Task: estimate the r2SCAN ΔSCF result for an In atom (with a share of the trapped electrons; neighbours O at 2.11, 2.15, 2.20 and 2.24 Å; nearest metal Ga at 2.88 Å; 1.74 Å from the defect) at an O vacancy (charge 0; the missing O was bonded to 2 In and 1 Ga; nearest metals Ga at 1.4 Å, In at 1.7 Å, In at 2.3 Å, Ga at 3.3 Å and Zn at 3.8 Å) in a-InGaZnO4 at a low density of 4.75 g/cm³ (remark: not checked against measurements; a learned potential made the glass).
Answer: In 3d core-level shift (CLS) from the mean In binding energy in the pristine film -0.32 eV